Simulation summary

r2SCAN+rVV10 run on Mo(CO)6 adsorbed on the hydroxylated monoclinic ZrO2 (-111) surface (4.5 bridging OH/nm²), adsorbed as the whole molecule, 0.75 per square nanometre finished: net Bader charge on the adsorbate = -0.03 e, vacuum level shift on adsorption = -0.23 eV
rev-vdW-DF2 run on SiI2CH2CHCH2* on the Ni-terminated δ-Ni2Si(100) surface (axes b < a < c) finished: net Bader charge on the adsorbate = -0.04 e, work function change on adsorption (one adsorbate per 1.05 nm²) = -0.21 eV, highest harmonic wavenumber of the adsorbate = 3092 cm-1
rev-vdW-DF2 run on MoO2 adsorbed on Mo(321) precovered with 16.2 Si per nm², 1.11 nm² cell (remark: the surface itself rearranges) finished: net Bader charge on the adsorbate = -2.69 e, work function change on adsorption = -0.09 eV, highest harmonic wavenumber of the adsorbate = 609 cm-1
rev-vdW-DF2 run on atomic H adsorbed on Al/Ni-terminated NiAl(110) precovered with 6.4 CN per nm², slab cell with a surface area of 0.94 nm² finished: net Bader charge on the adsorbate = -0.33 e, work function change on adsorption = -0.18 eV, highest harmonic wavenumber of the adsorbate = 1245 cm-1
rev-vdW-DF2 run on CH3C(CH)CHC(C)CH2/Ru(10-15) finished: net Bader charge on the adsorbate = -1.01 e, work function change on adsorption (one adsorbate per 1.35 nm²) = -0.49 eV, highest harmonic wavenumber of the adsorbate = 3094 cm-1
r2SCAN+rVV10 run on SiH2(NEt2)2 adsorbed on hydroxylated α-Al2O3(0001), with 15.3 bridging OH per nm², adsorbed as the whole molecule, 0.73 per square nanometre finished: net Bader charge on the adsorbate = 0.00 e, vacuum level shift on adsorption = 0.31 eV
rev-vdW-DF2 run on SiFI2/C54-TiSi2(131) (Si/Ti-terminated, axis convention a < b < c) finished: net Bader charge on the adsorbate = -0.73 e, work function change on adsorption (one adsorbate per 1.11 nm²) = 0.45 eV, highest harmonic wavenumber of the adsorbate = 804 cm-1
r2SCAN+rVV10 run on HNMe2 adsorbed on amorphous SiO2 with 4.1 OH per nm², coverage 0.69 per nm², intact (remark: one small patch, and a learned potential made the glass; the surface is metastable, as it has a lower form; at best metastable, as a reacted form is lower in r2SCAN+rVV10) finished: net Bader charge on the adsorbate = 0.13 e, vacuum level shift on adsorption = -0.41 eV